Calculations on the neutral H interstitial ($\mathrm{H_{i}}$) in intermetallic Mg$_{3}$Pd$_{2}$Ag$_{3}$ in P$\bar{6}$2m, hexagonal (cell size N$_{atoms}$ = 24) with r2SCAN yield an average DOS within approximately ±0.4 eV of the Fermi level of 0.304 states/eV per atom.
Calculations on NbW3Mo2C3 in P3m1 with r²SCAN+rVV10 yield an average DOS within approximately ±0.4 eV of the Fermi level of 0.417 states/eV per atom.
With r2SCAN, we obtain for a neutral C vacancy ($\mathrm{V_{C}}$) in C1 Nb1 Sn1 Ti1 in P$\bar{6}$m2, hexagonal (cell size N$_{atoms}$ = 32) an average DOS within approximately ±0.4 eV of the Fermi level of 0.565 states/eV per atom.
Calculations on Cl substituting for Se (site 2 of 2) in Sn6Sb2TeSe3 in P-1 (1 in 9) with OFR2 (remark: doubtful: the cells may differ in a second way, such as a distortion that only some of them made, so their differences needn't come from the stated change) yield an average DOS within approximately ±0.4 eV of the Fermi level of 0.373 states/eV per atom.
Calculations on Hf on the Sc site ($\mathrm{Hf_{Sc}}$) (next to 2 In and 10 Sc) in intermetallic Sc$_{7}$In in Fm$\bar{3}$m, cubic (1 of 28 replaced) with r²SCAN-L (remark: doubtful: the average over energy may be far from the value at the Fermi level itself, and can even change the other way) yield an average DOS within approximately ±0.4 eV of the Fermi level of 1.508 states/eV per atom.
Calculations on a neutral W vacancy in V3WMo4 in P4/mmm (32-atom cell) with HSE03 yield an average DOS within approximately ±0.4 eV of the Fermi level of 0.638 states/eV per atom.
Calculations on Ge on the Si site ($\mathrm{Ge_{Si}}$) in platinum zinc silicide (Pt$_{2}$ZnSi$_{2}$) in C2/m, monoclinic (dopant: Ge, 12.5%) with r2SCAN yield an average DOS within approximately ±0.4 eV of the Fermi level of 0.259 states/eV per atom.
With HSE06, we obtain for calcium zirconium phosphide (CaZrP$_{2}$) in R$\bar{3}$m, rhombohedral an average DOS within approximately ±0.4 eV of the Fermi level of 0.090 states/eV per atom.
With r2SCAN, we obtain for ordered Zr$_{0.5}$Ti$_{0.5}$Pd$_{7}$ in P4/mmm, tetragonal an average DOS within approximately ±0.4 eV of the Fermi level of 0.893 states/eV per atom.
Calculations on a neutral Y vacancy (next to 2 As, 1 Ga and 3 Se) in Y6GaAs2Se3 in C2/m (36-atom cell) with r2SCAN yield an average DOS within approximately ±0.4 eV of the Fermi level of 0.272 states/eV per atom.
Calculations on Cd on the Zn site ($\mathrm{Cd_{Zn}}$) in intermetallic Sc$_{4}$AuZnGa$_{2}$ in R$\bar{3}$m, rhombohedral (1 of 4 replaced) with HSE06 yield an average DOS within approximately ±0.4 eV of the Fermi level of 0.446 states/eV per atom.
Calculations on Sn on the Ti site ($\mathrm{Sn_{Ti}}$) (next to 6 N) in C1 Mo1 N1 Ti1 in P$\bar{3}$m1, trigonal (1 of 8 replaced) with mBEEF yield an average DOS within approximately ±0.4 eV of the Fermi level of 0.414 states/eV per atom.
With HISS, we obtain for Bi on the Zr site ($\mathrm{Bi_{Zr}}$) in zirconium oxide (Zr$_{3}$O) in R$\bar{3}$c, rhombohedral (1 of 24 replaced) an average DOS within approximately ±0.4 eV of the Fermi level of 0.402 states/eV per atom.
Calculations on a neutral In vacancy ($\mathrm{V_{In}}$) (next to 12 Cu) in intermetallic NiCu$_{5}$In$_{2}$ in P4/mmm, tetragonal (cell size N$_{atoms}$ = 32) with r2SCAN yield an average DOS within approximately ±0.4 eV of the Fermi level of 0.384 states/eV per atom.
Calculations on As2 B1 In3 Sb2 in Cmm2, orthorhombic with PBEsol+D3(BJ) yield an average DOS within approximately ±0.4 eV of the Fermi level of 0.155 states/eV per atom.
Calculations on Zr$_{2}$C (dizirconium carbide) in P$\bar{3}$m1, trigonal with r²SCAN+SOC yield an average DOS within approximately ±0.4 eV of the Fermi level of 0.734 states/eV per atom.
Calculations on Ni on the Fe site ($\mathrm{Ni_{Fe}}$) in intermetallic MnFeCo$_{2}$ in P4/mmm, tetragonal (dopant: Ni, 12.5%) with PBEsol yield an average DOS within approximately ±0.4 eV of the Fermi level of 0.796 states/eV per atom, a spin polarization P close to the Fermi level of 19.82 %, a total spin magnetic moment of the cell of 67.67 μ_B and a maximum local spin moment of 2.812 μ_B.
Calculations on intermetallic MgIrRhAl in F$\bar{4}$3m, cubic with TASK (remark: doubtful) yield an average DOS within approximately ±0.4 eV of the Fermi level of 0.295 states/eV per atom.
Calculations on neutral interstitial Ge ($\mathrm{Ge_{i}}$) in calcium palladium ruthenium germanide (CaPdRuGe$_{2}$) in I$\bar{4}$m2, tetragonal (cell size N$_{atoms}$ = 25) with r²SCAN+SOC yield an average DOS within approximately ±0.4 eV of the Fermi level of 0.432 states/eV per atom.
With PBEsol, we obtain for a neutral Ru vacancy in Ru3Ge7 in Im-3m (40-atom cell) an average DOS within approximately ±0.4 eV of the Fermi level of 0.321 states/eV per atom.
Calculations on the neutral N interstitial ($\mathrm{N_{i}}$) in intermetallic PdIn$_{2}$ in I4/mcm, tetragonal (cell size N$_{atoms}$ = 24) with optB88-vdW yield an average DOS within approximately ±0.4 eV of the Fermi level of 0.393 states/eV per atom.
With r²SCAN+D3(BJ)-ATM, we obtain for a neutral Pd vacancy ($\mathrm{Vac_{Pd}}$) (site 3 of 5) in intermetallic VPd$_{14}$Ga in P4/mmm, tetragonal (cell size N$_{atoms}$ = 32) an average DOS within approximately ±0.4 eV of the Fermi level of 1.098 states/eV per atom, a spin polarization P close to the Fermi level of 21.51 %, a total spin magnetic moment of the cell of 1.613 μ_B and a maximum local spin moment of 1.709 μ_B.
With HSE06, we obtain for a neutral H interstitial in Hf6O in R-3 (28-atom cell) an average DOS within approximately ±0.4 eV of the Fermi level of 0.384 states/eV per atom.
With PBEsol, we obtain for a neutral Ag vacancy ($\mathrm{V_{Ag}}$) in intermetallic Sc$_{4}$Ir$_{3}$Ag in P4/mmm, tetragonal (cell size N$_{atoms}$ = 32) (remark: doubtful) an average DOS within approximately ±0.4 eV of the Fermi level of 0.503 states/eV per atom.